Simulation summary

dissociation of adsorbed CH₂CC into CHCC* and H* on Si-terminated t-MoSi₂(112) (tetragonal) was studied in harmonic transition-state theory on optB88-vdW//rev-vdW-DF2 (remark: the same calculation in rev-vdW-DF2 missed its lab check on barriers), where its log10 of the forward rate coefficient in s⁻¹ at 200 °C equals 4.2, its log10 of the forward rate coefficient in s⁻¹ at 300 °C equals 5.8, its log10 of the forward rate coefficient in s⁻¹ at 400 °C equals 6.9 and its log10 of the backward rate constant in site⁻¹ s⁻¹ at 300 °C and unit coverages equals 1.1. the gas-phase dissociative electron attachment e⁻ + AlCl3(PMe3) → AlCl2(PMe3)⁻ + Cl was studied in r2SCAN-D4//ωB97X-D3(BJ) (remark: not checked against measurements), where its thermodynamic threshold energy at 0 K equals 4.10 eV. an extra Si atom adsorbed on the terminating Si layer of FeB-type HfSi(110) (terminating atoms displaced, lowest energy found at the periodicity of the truncated bulk) was studied in RPBE (remark: the same calculation in r2SCAN missed its lab check on pure metals' adatoms; a lower path may exist; uses lower magnetic states in which it wasn't relaxed), where its migration barrier along [001] equals 0.77 eV, its Arrhenius activation energy for diffusion (formation + migration) in direction [001], stoichiometric material at 300 °C equals 1.01 eV, its activation energy for migration across [001] equals 1.18 eV and its ΔE_f + ΔE_m for diffusive transport perpendicular to [001], stoichiometric crystal at 300 °C equals 1.43 eV. Within r2SCAN+rVV10, a free-standing (-111) film of 6 cation layers cut from monoclinic (P21/c) ZrO2 (bare, doped with 1 La for Zr and 1 interstitial H per 44 Å² cell, dopants in the second cation layer) (remark: not checked against measurements; the k-mesh can miss a band edge) is found to have an IP (surface near the dopants) of 7.07 eV, an ionisation potential of the surface furthest from the dopants of 6.46 eV, an electron affinity (E_vac − E_C), near-dopant face of 3.55 eV, an electron affinity (EA) at the face farther from the dopants of 2.94 eV and a calculated E_g (counting any surface states) of 3.52 eV. Within r²SCAN, interstitial F in monoclinic ZrO2 (P21/c) (net spin 2 μB at charge +1 and 1 μB at charge 0, in a metastable form at charge 0) (remark: the same atoms are lower as another defect; the host also self-traps holes; such energies were too low in their lab check) is found to have a vertical hole photoionization energy of the defect in charge state +1 of 1.22 eV. Within ωB97M-V/SMD//B3LYP-D4, the aqueous cleavage of the Al-O bond of AlF2(H2O)-OAl(OH)2(H2O) (a cluster model of Al2O3) by HCl (3 further explicit waters, etchant at 1 mol/L, its parts already together, a path on which the metal first binds the new group) (remark: this method missed its lab check; the metal has fewer neighbors than in many solids, so may react far more easily than its film; the metal may hold too few waters; ωB97M-V's barriers on metals are below measured ones; forms with a further bridge, which can be much lower, were left out) is found to have a Gibbs energy of activation at 25 °C taken as the largest increase from the reactants or any preceding minimum of 44.6 kJ/mol and a log10 of the reaction rate per bond in 1/s from the Eyring equation at 25 °C with the preassociated etchant complex at 1 M of 5.0. the reaction Ru(C6H6)(chd)* + O* → Ru(cyclo[CCHCHCHCHCH])(chd)* + OH* on Ru(0001) (chd: 1,3-cyclohexadiene) was studied in r2SCAN+rVV10//rev-vdW-DF2 (remark: this method puts whole depositions too far uphill), where its energy of reaction with all species adsorbed separately equals -1.77 eV. Within rev-vdW-DF2, NHCHCHN adsorbed on Al/Ni-terminated NiAl(110) is found to have a d_min(N–Al), adsorbate N to surface Al of 1.89 angstrom, a d_min(N–Ni), adsorbate N to surface Ni of 2.01 angstrom, a maximum N–C bond distance in the adsorbate of 1.38 angstrom, an internal C-H bond length of the adsorbate of 1.09 angstrom, a C-C bond length of the adsorbed species of 1.39 angstrom and an internal N-H bond length of the adsorbate of 1.02 angstrom. the [11̄0]-tilt symmetric (113) grain boundary in WSi₂ (C11b structure) was studied in PBEsol + Landauer transport (remark: the same calculation in r2SCAN missed its lab check on pure metals' clean boundaries; sensitive to the cell, as the crystal has few channels), where its Sharvin-corrected specific resistance equals 20.6 fΩ m², its R̄ equals 77.3 % and its Landauer conductance per unit area equals 0.03744 ×10¹⁵ S/m². Within rev-vdW-DF2, a fully strained (unrelaxed in-plane) epitaxial Al layer on Pd(100) (remark: the same calculation in r2SCAN+rVV10 missed its lab check on wetting) is found to have a ΔE_f (ML 1) per atom vs. unstrained bulk metal, negative for wetting of -1.26 eV, a film growth energy per atom for monolayer 2, referenced to the relaxed bulk metal of -0.24 eV, a film growth energy per atom for monolayer 3, referenced to the relaxed bulk metal of -0.01 eV, a difference in surface energy between the 1 ML-covered and clean substrate, film atoms referenced to the bulk metal of -2.63 J/m², a per-atom atomization energy of the first adsorbed monolayer, to free atoms and the bare substrate of 4.60 eV and a burial energy per atom of the first monolayer, below the substrate's top layer of -1.18 eV. Within LAK on r2SCAN geometries, an H atom (neighbours Zn at 1.68 Å (which has 3 O), Zn at 1.83 Å (4 O); nearest O at 2.45 and 2.61 Å) at interstitial H (charge 0; as H on metal; nearest metals Zn at 1.7 Å, Zn at 1.8 Å, Zn at 3.0 Å, Zn at 3.1 Å and Zn at 3.3 Å) in a-GaZnO (Ga:Zn = 1:5) (remark: a learned potential made the glass; this form is never the stable one in HSE06) is found to have an isotropic ¹H HFCC of 470 MHz, a weakest principal hyperfine coupling to the hydrogen-1 nucleus of 468 MHz, a ¹H hyperfine coupling tensor principal component (intermediate in magnitude) of 470 MHz and a strongest principal hyperfine coupling to the hydrogen-1 nucleus of 471 MHz. Within r²SCAN, Nb-doped Σ5 (310)[001] symmetric tilt grain boundary of bcc Mo (on a Mo site at a distance of 1.2 Å from the grain boundary plane, 1 solute atom per 0.78 nm² of boundary) (remark: this method missed its lab check) is found to have a segregation energy relative to a substitutional site in bulk Mo (negative = favorable segregation) of 0.10 eV. gaseous Al(acac)2 (name: bis(acetylacetonato)aluminium) was studied in ωB97X-D3(BJ), where its smallest aluminum–oxygen internuclear separation (central atom to ligand) equals 1.719 angstrom, its max. central atom-ligand distance d(Al-O) equals 1.803 angstrom, its θ_min(O–Al–O) equals 96 ° and its maximum O-Al-O angle equals 113 °. Within r2SCAN on HSE06 geometries, Ag at the Si position in quartz (silicon dioxide) (No. 154) (charge -2, spin 1/2, about C2 symmetry, nucleus: Ag with 4 O at 1.98 to 2.19 Å, part of the defect and with the most spin) is found to have a Voronoi spin population of the atom of 0.535 electrons. Within scalar-relativistic PBE0, a free pair of neutral silicon and molybdenum atoms (lowest electronic state found, relative to the separated-atom limit) (remark: not checked against measurements) is found to have an energy relative to the separated atoms at R = 1.8 Å of 0.358 eV, an energy relative to the separated atoms at R = 2 Å of -1.458 eV and an energy relative to the separated atoms at R = 2.2 Å of -1.903 eV. a free pair of neutral sodium and bromine atoms (energetically lowest electronic state obtained) was studied in scalar-relativistic r2SCAN, where its gap from the lowest to the next electron configuration found with the atoms 0.3 Å apart equals 0.08 eV and its gap from the lowest to the next electron configuration found with the atoms 0.35 Å apart equals 0.63 eV. the gas-phase ion-pair formation e⁻ + CH2ClBr → CH2Cl⁺ + Br⁻ + e⁻ was studied in ωB97M-V//ωB97X-D3(BJ) (remark: not checked against measurements), where its thermodynamic threshold energy at 0 K equals 8.09 eV. An O atom (bonded to 2 In and 1 Ga; 2.77 Å from the defect) at an O vacancy holding one H (charge +1; as H on metal; the missing O was bonded to 3 In; nearest metals In at 1.8 Å, In at 2.2 Å, In at 2.3 Å, In at 3.2 Å and In at 3.6 Å) in amorphous In-Ga-Zn oxide (In:Ga:Zn = 10:1:1) was studied in LAK on r2SCAN geometries (remark: such values missed their lab check; a learned potential made the glass), where its electric quadrupole coupling constant C_Q of the O-17 nucleus equals 5.32 MHz. Within r²SCAN, NaCl-type Al₀.₆₇Sc₀.₃₃N with zinc substituting for 18.8% of the cations and charge-balancing vacancies at 6.25% of the nitrogen positions (fully relaxed, single Al₂₃Sc₁₆Zn₉N₄₅ SQS) (remark: not checked against measurements) is found to have a unit-cell parameter a of 4.277 angstrom. Within PW6B95-D3(BJ)//ωB97X-D3(BJ), the formation of PtOCl₂(CO) and N₂ from PtCl₂(CO) and N₂O by gas-phase O-atom transfer (remark: the same calculation in ωB97M-V missed its lab check on transition metals' reaction enthalpies; strong spin-orbit coupling is left out) is found to have a 298 K reaction enthalpy of -21.7 kJ/mol. Within ωB97M-V//ωB97X-D3(BJ), gaseous MnI(CO)5⁺ (cation of: pentacarbonyliodomanganese) is found to have a spin multiplicity of the ground state of 2. the addition reaction MoO₂I₂ + N₂H₄ → MoO(NH₂NH)(OH)I₂ in the gas phase was studied in transition-state theory with Eckart tunneling on ωB97M-V//ωB97X-D3(BJ) (remark: not checked against measurements; may be far slower at low pressure), where its log10 of the reaction efficiency k/k_coll at 100 °C in the high-pressure limit equals -13.4, its log10 of the reaction efficiency k/k_coll at 200 °C in the high-pressure limit equals -12.0, its log10 of the reaction efficiency k/k_coll at 300 °C in the high-pressure limit equals -11.0 and its log10 of the reaction efficiency k/k_coll at 400 °C in the high-pressure limit equals -10.2. Within r²SCAN, an O atom (bonded to 2 In, 1 Ga and 1 Zn; to 1 In, 1 Ga and 1 Zn without the defect; 3.71 Å from the defect) at interstitial H (charge +1; as a hydroxyl; nearest metals Ga at 2.2 Å, Ga at 2.5 Å, Ga at 2.7 Å, In at 2.8 Å and Ga at 3.3 Å) in amorphous indium gallium zinc oxide with an atomic ratio of In:Ga:Zn = 2:2:1 (remark: not checked against measurements; a learned potential made the glass; without the cell's charged background, about 0.2 eV higher per unit of positive charge; with the core hole its sign may differ) is found to have an initial-state chemical shift of the O 1s binding energy from its mean in the defect-free film of 0.17 eV and an initial-state ΔBE(O 1s) vs. the same atom without the defect of 0.11 eV. Within scalar-relativistic r2SCAN, a free pair of neutral beryllium and tellurium atoms (different orbitals for different spins, lowest state found) is found to have an expectation value of S² at a separation of 1.5 Å of 0.00, an expectation value of S² at a separation of 1.6 Å of 0.00, an expectation value of S² at a separation of 1.8 Å of 0.00 and an expectation value of S² at a separation of 2 Å of 0.00.